Calculations on C12H10Cl3N2Sb in P-1 with r²SCAN+rVV10 shifted to the HSE06 gap yield a calculated excess of the optical onset over the energy gap of 0.07 eV, a direct absorption edge (α = 10 μm⁻¹) of 3.24 eV, an α_dir(589 nm) of 0.00 per μm and a theoretical maximum power conversion efficiency of a 0.5 μm thick solar cell from direct absorption of 7.4 %.